Calculated properties

At the r2SCAN level, Pd₁₃Sn₂ (P-1, #2) shows a rigidity modulus of 47 GPa and an E of 129 GPa.